Computed values

Within r2SCAN+rVV10, Sc<sub>7</sub>NiBr<sub>12</sub>(31-42) surface (R-3) (Sc termination above NiSc<sub>5</sub>Br<sub>12</sub>) is found to have a surface energy σ of 0.54 J m⁻².
Al<sub>2</sub>CoSi<sub>2</sub>(100) surface (C2/m) (2 Al termination above Si) was studied in r²SCAN, where its surface energy σ equals 1.29 J m⁻².
Bi<sub>4</sub>NbTi<sub>4</sub>(110) surface (I4/m) (Bi termination above Ti) was studied in r²SCAN, where its site-projected magnetic moment of the outermost Ti atoms equals 0.20 Bohr magnetons.
Within r2SCAN+rVV10, ordered RuTe<sub>1.5</sub>Se<sub>0.5</sub> (Pm) is found to have a monolayer thickness between outermost atomic centers of 3.45 Å, an interlayer d-spacing of the bulk of 5.98 Å and a closest atomic contact between neighboring layers of 3.39 Å.
N/Zr site exchange in Zr<sub>5</sub>N<sub>6</sub> (C2/m) (charge: 0) was studied in r²SCAN (remark: ends as another defect, in which an exchanged atom lies far from the site that it was given), where its formation energy of a pair of neighbouring anti-site defects equals 5.62 eV.
Within r²SCAN, a neutral La vacancy defect (Vac<sub>La</sub>) in Zn<sub>3</sub>LaAs<sub>3</sub> (Pnma) (La-rich) is found to have an energy of formation of 4.85 eV.
Within r²SCAN, O on N's site next to Ti on Al's site in wurtzite AlN (P63mc) is found to have a binding energy of the complex (energy cost of separating the pair) for O<sub>N</sub>[+1] + Ti<sub>Al</sub>[+1] → (O<sub>N</sub>–Ti<sub>Al</sub>)[+2] of -0.75 eV, a binding energy of the complex (energy cost of separating the pair) for O<sub>N</sub>[+1] + Ti<sub>Al</sub>[0] → (O<sub>N</sub>–Ti<sub>Al</sub>)[+1] of 0.31 eV, a binding energy of the complex (energy cost of separating the pair) for O<sub>N</sub>[+1] + Ti<sub>Al</sub>[−1] → (O<sub>N</sub>–Ti<sub>Al</sub>)[0] of 1.19 eV and a binding energy of the complex (energy cost of separating the pair) for O<sub>N</sub>[0] + Ti<sub>Al</sub>[−1] → (O<sub>N</sub>–Ti<sub>Al</sub>)[−1] of 1.28 eV.
C on N's site next to Ge on Ga's site in wurtzite GaN (P63mc) was studied in r²SCAN, where its relative energy of the most stable configuration found at 3.23 Å separation (q = 0, closest pair set to zero) equals 0.57 eV, its relative energy of the most stable configuration found at 3.73 Å separation (q = 0, closest pair set to zero) equals 0.58 eV, its relative energy of the most stable configuration found at 3.74 Å separation (q = 0, closest pair set to zero) equals 0.58 eV and its relative energy of the most stable configuration found at 4.54 Å separation (q = 0, closest pair set to zero) equals 0.60 eV.
A Ca-for-Hf substitution neighboring a Si-for-Hf substitution (Ca<sub>Hf</sub>–Si<sub>Hf</sub>) in monoclinic HfO<sub>2</sub> (P2<sub>1</sub>/c) was studied in r²SCAN (remark: some electrons of Ca_Hf–Si_Hf(-3) may be the host's own), where its E(−3/−2) - E<sub>VBM</sub> equals 4.38 eV.
Within r2SCAN with HSE06 band edges, antisite Be on the Ge sublattice (Be<sub>Ge</sub>) in SnBe<sub>2</sub>GeP<sub>4</sub> (I-4) (remark: further charges may be stable) is found to have an E(−2/−1) - E<sub>VBM</sub> of 0.18 eV and an E<sub>CBM</sub> - E(−2/−1) of 1.45 eV.
A N-for-O substitution (N<sub>O</sub>) in X2 phase Y<sub>2</sub>SiO<sub>5</sub> (site 8f at 0.09 0.5 0.14) was studied in HSE06, where its luminescence band width at 300 K for capture of an electron by the defect with charge 0 equals 0.75 eV.
A C-for-O substitution (C<sub>O</sub>) in beta-VAgO<sub>3</sub> (Cm) (site 2a at 0.43 0 0.85) was studied in r2SCAN with HSE06 band edges, where its E(+3/+4) - E<sub>VBM</sub> equals 0.53 eV, its E<sub>CBM</sub> - E(+3/+4) equals 2.32 eV, its E(+2/+3) - E<sub>VBM</sub> equals 1.27 eV, its E<sub>CBM</sub> - E(+2/+3) equals 1.58 eV, its E(+1/+2) - E<sub>VBM</sub> equals 1.40 eV and its E<sub>CBM</sub> - E(+1/+2) equals 1.46 eV.